Calculated properties

Formula; Symmetry; Method; Result
LaCu2Ga2; I4/mmm; DFT-r2SCAN; "electron occupation of the 4s subshell per gallium atom 1.2; mean energy of the filled gallium 4s states measured from the Fermi level -6.51 eV; electron occupation of the 4p subshell per gallium atom 2.5; mean energy of the filled gallium 4p states measured from the Fermi level -2.45 eV"
MnFeSn4; I4/mcm; DFT-r2SCAN; "electron occupation of the 3d subshell per manganese atom 5.6; mean energy of the filled manganese 3d states measured from the Fermi level -3.20 eV; electron occupation of the 3d subshell per iron atom 6.9; mean energy of the filled iron 3d states measured from the Fermi level -2.40 eV; electron occupation of the 5s subshell per tin atom 1.5; mean energy of the filled tin 5s states measured from the Fermi level -7.35 eV"
C8H22I4N2Pb; P21/c; r2SCAN+rVV10; "stiffness matrix element C44 7.2 GPa; stiffness matrix element C55 7.7 GPa; stiffness matrix element C66 2.6 GPa; stiffness matrix element C15 1.8 GPa; stiffness matrix element C25 -1.8 GPa; stiffness matrix element C35 2.1 GPa"
C7H13InO2; P-1; r2SCAN+rVV10 shifted to the HSE06 gap; "static refractive index n(0) 1.68; high-frequency dielectric constant ε∞ 2.84; optical constant n at 589 nm 1.72; long-wavelength birefringence 0.144; Δn(589 nm) 0.185; Abbe number 23"
LaY2NpO8; P2/m; DFT-r2SCAN; energy separation between the two highest valence bands 0.64 eV
CaLa2Te3; P-3m1; r2SCAN+rVV10; "plasma frequency 2.95 eV; vF,rms 4.84 ×10⁵ m/s; product of resistivity and mean free path 29.3 ×10⁻¹⁶ Ω m²; lowest plasma frequency ωp 1.49 eV; largest principal plasma frequency 3.45 eV; product of bulk resistivity and mean free path (ρ0λ) along the optimal axis 21.8 ×10⁻¹⁶ Ω m²"
Ti4GaC2P; P-6m2; DFT-r2SCAN; "ratio of absorption cross-section to particle volume for a small sphere suspended in water at wavelengths of 400 to 700 nm 13 μm²/μm³; ratio of absorption cross-section to particle volume for a small sphere suspended in water at wavelengths of 700 to 1350 nm 5.8 μm²/μm³"
RbLi2PuBr6; R3; r2SCAN+rVV10; net spin moment 0.50 μB/atom
Cs2Na3InO4; P21/c; DFT-r2SCAN; volume per atom 18.7 Å³/atom
NaBeVO4; I-4; r2SCAN shifted to the HSE06 gap; "photon energy hν at the 1 per micron onset of direct absorption 5.35 eV; theoretical absorption onset relative to the band gap 0.07 eV; photon energy hν at the 10 per micron onset of direct absorption 5.38 eV; α_direct at λ = 589 nm 0.00 per μm; limiting efficiency of a 0.5-micrometre-thick solar cell based on the direct absorption spectrum 0.0 %"
RbCaBr2Cl; P4/mbm; r2SCAN+rVV10; electron band mass 0.39 m_0
NH4YbP2O7; P21/c; r2SCAN shifted to the HSE06 gap; "static refractive index n(0) 1.51; high-frequency dielectric constant ε∞ 2.29; optical constant n at 589 nm 1.52; long-wavelength birefringence 0.015; Δn(589 nm) 0.016; Abbe number 94"